Calculated properties

R3m InGaZnO4 with 25% of the Ga atoms replaced by Ta (3.1×10²¹ cm⁻³), periodically doped crystal, Ga and Zn segregated by layer, neutral dopants, cell held at the pristine r2SCAN size and shape, no spin-orbit interaction | TASK on r2SCAN geometries (remark: not checked against measurements) | mean energy of the minority-spin Ta d level in the conduction band (above the valence band edge): 6.15 eV | bottom of the minority-spin Ta d level in the conduction band (above the valence band edge): 5.59 eV | top of the minority-spin Ta d level in the conduction band (above the valence band edge): 6.70 eV | filling of the minority-spin CB level with Ta d character: 0.0 % | share on Ta of the minority-spin Ta d level in the conduction band: 57 %